DFT results

According to DFT (r2SCAN), monoclinic Ti₂MgN₃ in C2/m has a magnetic moment of 0.0 Bohr magnetons per atom. At the r2SCAN+rVV10 level, rhombohedral Ga₂SrGe₂As₂ in R3̄m shows a magnetic moment of 0.0 Bohr magnetons per atom. According to r2SCAN+rVV10, rhombohedral SnPtTe₂Cl₂ in R3̄m has a magnetic moment of 0.0 Bohr magnetons per atom. At the r2SCAN+rVV10 level, Ag2Mo3Te6 in P-31m shows a magnetic moment of 0.0 Bohr magnetons per atom. According to hybrid DFT (HSE06), tetragonal Pd₃K₂Te₄ in P4/nmm has a magnetic moment of 0.0 Bohr magnetons per atom. At the r2SCAN+U level, tetragonal TaTiAlO₆ in P4₂nm shows a magnetic moment of 0.0 Bohr magnetons per atom. According to r2SCAN+rVV10, rhombohedral Ge₃Ir₂S₃ in R3̄ has a magnetic moment of 0.0 Bohr magnetons per atom. At the DFT (r2SCAN) level, TeO2 in Pnma shows a magnetic moment of 0.0 Bohr magnetons per atom. According to DFT (r2SCAN), orthorhombic Ru₃MoB₈ in Pmm2 has a magnetic moment of 0.0 Bohr magnetons per atom. According to DFT (r2SCAN), hexagonal IrCa₂O₄ in P6̄2m (remark: the magnetic order is undecided) has a magnetic moment of 0.0 Bohr magnetons per atom. According to r2SCAN+rVV10, InGeSe in R-3m has a magnetic moment of 0.0 Bohr magnetons per atom. At the DFT (r2SCAN) level, tetragonal Al₄CuAs₃Te₂ in I4̄m2 shows a magnetic moment of 0.0 Bohr magnetons per atom. At the hybrid DFT (HSE06) level, CaCl2-type CaBr2 in Pnnm shows a magnetic moment of 0.0 Bohr magnetons per atom. At the rev-vdW-DF2 level, orthorhombic SnLi₃Ge₂ in Cmcm shows a magnetic moment of 0.0 Bohr magnetons per atom. At the hybrid DFT (HSE06) level, rhombohedral Bi₃Au₃La₃As in R3c shows a magnetic moment of 0.0 Bohr magnetons per atom. At the hybrid DFT (HSE06) level, tetragonal SnZnRu₄Ta₂ in I4₁/amd shows a magnetic moment of 0.0 Bohr magnetons per atom. According to hybrid DFT (HSE06), trigonal Mg₁₂SeS₂₂ in P3̄ has a magnetic moment of 0.0 Bohr magnetons per atom. At the r2SCAN+rVV10 level, Cd3Se4 in P-421m shows a magnetic moment of 0.0 Bohr magnetons per atom. At the r2SCAN+rVV10 level, cubic Sn₁₁As₄ in F4̄3m shows a magnetic moment of 0.0 Bohr magnetons per atom. According to DFT (r2SCAN), triclinic In₆Cu₃TlSiTe₁₃ in P1 has a magnetic moment of 0.0 Bohr magnetons per atom. At the r2SCANh level, Ge2TeSe in R3m shows a magnetic moment of 0.0 Bohr magnetons per atom. According to hybrid DFT (HSE06), Cs2TlSbTe3 in P213 has a magnetic moment of 0.0 Bohr magnetons per atom. According to r2SCAN+rVV10, CoNiGa2 in Fm-3m has a magnetic moment of 0.3 Bohr magnetons per atom. At the DFT (r2SCAN) level, monoclinic AuCuBaO₄ in C2/m shows a magnetic moment of 0.0 Bohr magnetons per atom. According to r2SCAN+rVV10, triclinic NbAgCs₂Te₄ in P1̄ has a magnetic moment of 0.0 Bohr magnetons per atom. At the DFT (r2SCAN) level, triclinic Ti₄BeZn₃Cs₈O₁₆ in P1 shows a magnetic moment of 0.0 Bohr magnetons per atom. At the DFT (r2SCAN) level, trigonal Zr₂Hf₃C₂ in P3m1 shows a magnetic moment of 0.0 Bohr magnetons per atom. According to r2SCAN+U, RbCrTiV2O8 in Cm has a magnetic moment of 0.0 Bohr magnetons per atom. At the DFT (r2SCAN) level, Y4P2S in R-3m shows a magnetic moment of 0.0 Bohr magnetons per atom. At the hybrid DFT (HSE06) level, trigonal Ta₂Sr₄O₉ in P3̄c1 shows a magnetic moment of 0.0 Bohr magnetons per atom. At the r2SCANh level, monoclinic Sc₇Au₈YS₁₆ in Pm shows a magnetic moment of 0.0 Bohr magnetons per atom. According to DFT (r2SCAN), orthorhombic Tl₃GeO₆ in Cmc2₁ has a magnetic moment of 0.0 Bohr magnetons per atom.